DFT results

Al2 Li1 N4 Nb1 (space group No. 4), (001) surface plane by r²SCAN -> surface energy σ 1.87 J m⁻²
tin monoxide (SnO) (space group No. 146), (01-12) surface plane by r²SCAN+rVV10 -> surface energy σ 0.62 J m⁻²
Ga2 Mg1 N4 Si1 (space group No. 31), (120) surface plane by r²SCAN -> surface energy σ 1.94 J m⁻²
B11 Mg6 N2 (space group No. 166), (0001) surface plane by r²SCAN -> surface energy σ 1.59 J m⁻²